Calculated properties

With RPBE//r²SCAN+rVV10, we obtain for the etch step (*O)2SiF2 + NH3(g) → (*O)SiF2(NH2) + *OH (NH3 breaking the Si-O back bond) on α-quartz SiO2(0001) with a silanol number of 9.7 OH/nm² (all geminal) (computational cell spanning 1.44 nm² in the surface plane) (remark: r2SCAN+rVV10 missed its lab check on barriers; a higher saddle may lie on the way) an Ea (from the adsorbed state) of 2.03 eV, a transition-state energy relative to the separated reactants of 1.56 eV and a reverse activation energy of 0.42 eV.
Calculations on the reaction GeH3* → GeH* + H2(g) (elimination from an adsorbed fragment; the group's H leaves with one of its own H atoms) at the two atoms of one dimer (Si-GeH3 and Si-H) on otherwise H-covered Si(001)-2×1 (2.36 nm² cell) with HSE06-D3(BJ)//r²SCAN+rVV10 (remark: not checked against measurements; a higher saddle may lie on the way; the surface rearranged as it relaxed) yield an Ea of 1.76 eV and a reverse barrier height with respect to the products in their adsorbed state of 0.42 eV.